| formula | method | remark | insulator density [g/cm³] | insulator's optical permittivity |
|---|---|---|---|---|
| a-SiZrO4 in contact with single-layer WSe2 | DFT-r2SCAN | a learned potential made the glass; this method failed its lab check | 3.390 | 2.972 |
| a-AlPO4 in contact with SiGe3 | DFT-r2SCAN | a learned potential made the glass; this method failed its lab check | 2.137 | 2.068 |
| a-Hf0.6Be0.4O1.6 in contact with GaN | DFT-r2SCAN | a learned potential made the glass | 7.482 | 3.760 |
| amorphous Ti0.6Al0.4O1.1N0.47 on Si | DFT-r2SCAN | a learned potential made the glass; this method failed its lab check | 3.464 | 5.112 |